{"formula": "ZrSn3S7Se", "sg": "R3m", "xc": "DFT (PBEsol)", "hole effective mass (harmonic mean over directions) [m₀]": 0.920}